First-principles data

compound & space group & case & functional & remark & result \\
\hline
bare β-Si3N4(0001) & - & surface Si atom (bonded to 3 N, and to O of the adsorbate; 0.2 Å below the adsorbate-free surface's top heavy atom) beside reacted O3 (split into O (on Si) and O2 (on N and Si)), coverage 0.67 per nm² & r2SCAN on r2SCAN+rVV10 geometries & the surface is metastable, as it has a lower form; other products may be lower & Bader atomic charge q(Si) in the electronic ground state 3.07 e; final-state Bader charge of Si, including the core-hole charge 3.03 e \\
Si(100)-(2×1), with one H on each dimer atom & - & Si atom (in Cl5Si2; bonded to 3 Cl and Si) of the adsorbed product of the step Si-H* + Si2Cl6 → Si-Si(SiCl3)Cl2* + HCl (SiCl3 = trichlorosilyl), coverage 0.85 per nm² & r2SCAN on r2SCAN+rVV10 geometries & the product may have lower forms & Bader atomic charge q(Si) in the electronic ground state 2.08 e; final-state Bader charge of Si, including the core-hole charge 1.35 e; gain in QTAIM electron population of the adsorbate due to the core hole (exaggerates the charge transfer) 0.39 \\
alpha-quartz SiO₂ & P3₂21, no. 154 & substitutional scandium impurity at the silicon site, charge -1, atom: Si with 4 O at 1.58 to 1.64 Å, 3.2 Å from the defect & r2SCAN & - & ground-state q_Bader(Si) 3.21 e; Δq_Bader(Si) relative to the pristine bulk -0.02 e \\
clean C54-TiSi₂(001) slab & - & surface Si atom (bonded to H, Si and 4 Ti; level with the adsorbate-free surface's top heavy atom) beside reacted HBr (split into Br (on Ti) and H (on Si and Ti)), surface coverage 0.64 nm⁻² & r2SCAN on r2SCAN+rVV10 geometries & the thin slab distorts; the surface is metastable, as it has a lower form; other products may be lower & Bader atomic charge q(Si) in the electronic ground state 0.00 e; final-state Bader charge of Si, including the core-hole charge -0.67 e \\
bare (0001)-oriented cobalt surface & - & Si atom (in SiH3; bonded to 3 H, and to 3 Co of the surface) of reacted SiH4 (split into SiH3 (on Co) and H (on Co)), surface coverage 1.19 nm⁻² & r2SCAN on r2SCAN+rVV10 geometries & other products may be lower & Bader atomic charge q(Si) in the electronic ground state 1.65 e; final-state Bader charge of Si, including the core-hole charge 0.48 e; gain in QTAIM electron population of the adsorbate due to the core hole (exaggerates the charge transfer) 1.22 \\
4H-SiC & - & substitutional phosphorus impurity at the carbon site next to a vacant carbon site, 4H polytype, charge +1, on the C site with 4 Si at 1.89 Å and the C site with 4 Si at 1.88 to 1.90 Å, atom: Si with 2 C at 1.87 Å, 1 P at 2.25 Å and 1 Si at 2.49 Å, 1.7 Å from the defect & r2SCAN & - & ground-state q_Bader(Si) 1.72 e; Δq_Bader(Si) relative to the pristine bulk -1.01 e \\
uncovered (111) face of CoSi₂ with a terminal silicon–cobalt–silicon trilayer & - & surface Si atom (bonded to 3 Co and 2 Si, and to N of the adsorbate; level with the adsorbate-free surface's top heavy atom; one of 2 alike) beside intact adsorbed NO, surface coverage 0.91 nm⁻² & r2SCAN on r2SCAN+rVV10 geometries & - & Bader atomic charge q(Si) in the electronic ground state 0.86 e; final-state Bader charge of Si, including the core-hole charge 0.15 e \\
bare (110)-oriented tungsten surface & - & Si atom (bonded to 4 F, and to W of the surface) of intact adsorbed SiF4, surface coverage 0.88 nm⁻² & r2SCAN on r2SCAN+rVV10 geometries & partly dissociated, with a bond stretched by over 18%; at best metastable, as a reacted form is lower & Bader atomic charge q(Si) in the electronic ground state 2.13 e; final-state Bader charge of Si, including the core-hole charge 2.01 e; gain in QTAIM electron population of the adsorbate due to the core hole (exaggerates the charge transfer) 0.86 \\
bare amorphous InGaZnO4 & - & Si atom (bonded to 3 H and N, and to O of the surface) of intact adsorbed SiH3(NMe2), coverage 0.86 per nm² & r2SCAN on r2SCAN+rVV10 geometries & one small patch, and a learned potential made the glass; at best metastable, as a reacted form is lower & Bader atomic charge q(Si) in the electronic ground state 2.83 e; final-state Bader charge of Si, including the core-hole charge 2.15 e; gain in QTAIM electron population of the adsorbate due to the core hole (exaggerates the charge transfer) 0.38 \\
clean (010) face of orthorhombic NiSi (Pnma, shortest axis b) & - & surface Si atom (bonded to 4 Ni and Si, and to C of the adsorbate; 0.2 Å above the adsorbate-free surface's top heavy atom) beside reacted AlMe2Cl (split into CH3AlCl (on Ni and Si) and CH3 (on Si)), surface coverage 0.89 nm⁻² & r2SCAN on r2SCAN+rVV10 geometries & the thin slab distorts; the surface is metastable, as it has a lower form; other products may be lower & Bader atomic charge q(Si) in the electronic ground state 0.96 e; final-state Bader charge of Si, including the core-hole charge 0.03 e \\
bare RuAl (110) substrate & - & Si atom (bonded to 3 H and N) of intact adsorbed SiH3(NEt2), surface coverage 1.00 nm⁻² & r2SCAN on r2SCAN+rVV10 geometries & at best metastable, as a reacted form is lower & Bader atomic charge q(Si) in the electronic ground state 2.72 e \\
bare monoclinic HfO2(001) & - & Si atom (in SiH3; bonded to 3 H, and to O of the surface) of reacted SiH4 (split into SiH3 (on Hf and O) and H (on Hf)), coverage 0.95 per nm² & r2SCAN on r2SCAN+rVV10 geometries & the surface is metastable, as it has a lower form; other products may be lower & Bader atomic charge q(Si) in the electronic ground state 2.78 e; final-state Bader charge of Si, including the core-hole charge 2.17 e; gain in QTAIM electron population of the adsorbate due to the core hole (exaggerates the charge transfer) 0.34 \\
Si₀.₅Ge₀.₅(100)(2×1) surface with one hydrogen atom bonded to each end of every dimer & - & surface Si atom (bonded to 3 Ge, and to O of the adsorbate; 1.2 Å below the adsorbate-free surface's top heavy atom) beside reacted O3 (split into O (on Si) and O2 (on Ge and Si)), surface coverage 0.82 nm⁻² & r2SCAN on r2SCAN+rVV10 geometries & one random arrangement of the alloy; other products may be lower & Bader atomic charge q(Si) in the electronic ground state 1.15 e; final-state Bader charge of Si, including the core-hole charge 0.41 e \\